| Compound | Case | Functional | Remark | E<sub>seg</sub> at the most stable segregation site, relative to a substitutional site in bulk RuAl (negative if bound) [eV] |
|---|---|---|---|---|
| Ni substituting for Al at the Σ9 (221)[1-10] symmetric tilt grain boundary in CsCl-type RuAl | one solute atom per 0.80 nm² | DFT (PBEsol) | not checked against measurements | -0.27 |